Calculated properties

Crystal & Space group & Functional & Real permittivity ε′ at 633 nm & Imaginary part of the dielectric function at 633 nm \\
\hline
tetragonal Ni$_{6}$SbTe$_{2}$ & I4mm & r²SCAN & -6.1 & 13 \\